Calculated properties

DFT-HSE06 predicts that Bi substituting for Po in YPo (space group Fm-3m) (25% Bi) has a N(E) within ~0.4 eV of EF of 0.495 states/eV per atom.
vdW-DF2 predicts that Ga3In2Mg3 (space group C2/m) has a N(E) within ~0.4 eV of EF of 0.397 states/eV per atom.
WC gives CoVZr (space group Imma) a N(E) within ~0.4 eV of EF of 1.144 states/eV per atom.
DFT-r2SCAN gives SnMnFe2N (space group P4/mmm) a N(E) within ~0.4 eV of EF of 0.654 states/eV per atom, a spin polarization P close to the Fermi level of -55.64 % and a largest atomic spin magnetic moment of 3.251 μ_B.
AM05 predicts that a Rh dopant on a Sn site (Rh_Sn) in A15 SnV3 (with 25% rhodium) has a N(E) within ~0.4 eV of EF of 1.271 states/eV per atom.
DFT-PBEsol gives a Bi dopant on a Co site (BiCo) in CoFe2Ge (space group F-43m) (1 out of 8) a N(E) within ~0.4 eV of EF of 0.690 states/eV per atom, a spin polarization P close to the Fermi level of -20.24 %, a total magnetic moment per cell of 41.48 μ_B and a largest atomic spin magnetic moment of 2.705 μ_B.
BEEF-vdW predicts that a neutral vacancy on the Al sublattice (VAl) in Al2GaY8 (space group P-1) (supercell of 33 atoms) has a N(E) within ~0.4 eV of EF of 1.188 states/eV per atom.
DFT-PBEsol predicts that an Au dopant on a Rh site (AuRh) (site 2 of 2) in RhSi2 (space group C2/m) (1 out of 12) has a N(E) within ~0.4 eV of EF of 0.237 states/eV per atom.
DFT-PBEsol gives a neutral vacancy on the Ga sublattice (VGa) in GaBa (space group P6_3/mmc) (supercell of 24 atoms) (remark: doubtful) a N(E) within ~0.4 eV of EF of 0.856 states/eV per atom.
vdW-DF2 gives Ni8Ca (space group I4/mmm) a N(E) within ~0.4 eV of EF of 1.603 states/eV per atom, a spin polarization P close to the Fermi level of -44.79 % and a largest atomic spin magnetic moment of 0.466 μ_B.
DFT-r2SCAN gives the neutral C self-interstitial (C_i) in Nb4Ta2C3N3 (space group P-3m1) (supercell of 48 atoms) a N(E) within ~0.4 eV of EF of 0.295 states/eV per atom.
DFT-PBEsol predicts that As substituting for Se (next to 1 Mn, 1 Nb and 2 V) in NbVMnSe4 (space group P1) (1 in 16) has a N(E) within ~0.4 eV of EF of 0.589 states/eV per atom, a spin polarization P close to the Fermi level of -2.32 %, a total magnetic moment per cell of 0.629 μ_B and a largest atomic spin magnetic moment of 3.592 μ_B.
MS0 predicts that Ga3Ta2Hf3 (space group P6_3/mcm) has a N(E) within ~0.4 eV of EF of 0.569 states/eV per atom.
DFT-PBEsol gives an Ag dopant on a Pt site (AgPt) in Ni4PtMn3 (space group Cmmm) (1 out of 4) a N(E) within ~0.4 eV of EF of 0.976 states/eV per atom, a spin polarization P close to the Fermi level of 29.42 %, a total magnetic moment per cell of 49.86 μ_B and a largest atomic spin magnetic moment of 3.442 μ_B.
DFT-PBEsol predicts that AlNi4Zr5 (space group P4/m) has a N(E) within ~0.4 eV of EF of 0.790 states/eV per atom.
r2SCAN+rVV10 predicts that an As dopant on an O site (AsO) in modified-fluorite ruthenium(IV) oxide (1 out of 16) has a N(E) within ~0.4 eV of EF of 0.562 states/eV per atom.